Formula	System	Theory	Remark	Result
clean GaN(10$\bar{1}$0) surface	surface N atom (bonded to H and 3 Ga; level with the adsorbate-free surface's top heavy atom) beside reacted iPrOH (split into C3H7O (on Ga) and H (on N)), at a coverage of 1.01/nm²	PBEsol ΔSCF on r2SCAN+rVV10 geometries	its lab check passed, but had no case like this; other products may be lower	N 1s BE (vs. E$_{vac}$ of the adsorbate-free surface, one-point calibration to experiment) 402.75 eV; N 1s core-level shift with respect to the substrate line 0.67 eV
distorted cubic TaN(100) without adsorbates	surface N atom (bonded to 5 Ta, and to Ru of the adsorbate; 0.8 Å below the adsorbate-free surface's top heavy atom) beside intact adsorbed RuO4, at a coverage of 0.65/nm²	PBEsol ΔSCF on r2SCAN+rVV10 geometries	its lab check passed, but had no case like this; the thin slab distorts; the surface is metastable, as it has a lower form; partly dissociated, with a bond stretched by over 18%; may be in another magnetic state; the slab is probably too thin, so it may be 0.4 eV off; a bond of the surface opens	N 1s binding energy (referenced to the Fermi level, calibrated to one measured line) 397.72 eV; N 1s core-level shift with respect to the substrate line -0.92 eV
TiN(111), with a full layer of NH in the places of the next N	surface N atom (bonded to 3 Ti, and to Ti of the adsorbate; 0.1 Å above the adsorbate-free surface's top heavy atom) beside the adsorbed product of the step N-H* + Ti(OiPr)4 → N-Ti(OiPr)3* + iPrOH, coverage 1.08 per nm²	r2SCAN ΔSCF on r2SCAN+rVV10 geometries	its lab check passed, but had no case like this; an idealized termination; the product may have lower forms; the hole is probably overscreened in this small cell	N 1s binding energy (referenced to the Fermi level, calibrated to one measured line) 396.26 eV; N 1s core-level shift with respect to the substrate line -0.96 eV; N 1s final-state shift vs. the substrate line 0.17 eV
hydroxylated α-Al2O3(0001), with 15.3 bridging OH per nm²	N atom (in a molecule with no bond to the surface; bonded to 2 C and Mo; one of 2 alike) of intact adsorbed Mo(NtBu)2(NMe2)2, coverage 0.73 per nm²	HSE06 ΔSCF on r2SCAN+rVV10 geometries	its lab check passed, but had no case like this	N 1s BE (vs. E$_{vac}$ of the adsorbate-free surface, one-point calibration to experiment) 402.44 eV
clean m-HfO$_{2}$($\bar{1}$11)	N atom (in C2H6N; bonded to 2 C, and to Hf of the surface; N-C 1.47 Å, N-surface Hf 2.14 Å) of the adsorbed product of the step Hf(NMe2)3* → Hf(NMe2)2* + NMe2* (earlier: Hf(NMe2)4 dissociates at its bond to NMe2), at a coverage of 0.76/nm²	r2SCAN ΔSCF on r2SCAN+rVV10 geometries	its lab check passed, but had no case like this; the product may have lower forms	N 1s BE (vs. E$_{vac}$ of the adsorbate-free surface, one-point calibration to experiment) 402.99 eV
bare β-Si3N4(0001)	surface N atom (bonded to 2 Si, and to C of the adsorbate; 0.2 Å below the adsorbate-free surface's top heavy atom) beside reacted octafluorocyclobutane (split into C4F5 (on N and Si) and 3 × F (on Si)), coverage 0.67 per nm²	PBEsol ΔSCF on r2SCAN+rVV10 geometries	its lab check passed, but had no case like this; the surface is metastable, as it has a lower form; other products may be lower	N 1s BE (vs. E$_{vac}$ of the adsorbate-free surface, one-point calibration to experiment) 404.15 eV; N 1s core-level shift with respect to the substrate line 1.34 eV
bare β-Ga2O3(010)	N atom (bonded to 2 C and Hf, and to Ga of the surface; N-C 1.47 to 1.48 Å, N-Hf 2.51 Å, N-surface Ga 1.94 Å; one of 2 alike) of intact adsorbed HfCp(NMe2)3, coverage 0.73 per nm²	HSE06 ΔSCF on r2SCAN+rVV10 geometries	its lab check passed, but had no case like this; the surface is metastable, as it has a lower form; partly dissociated, with a bond stretched by over 18%; a bond of the surface opens	N 1s BE (vs. E$_{vac}$ of the adsorbate-free surface, one-point calibration to experiment) 404.47 eV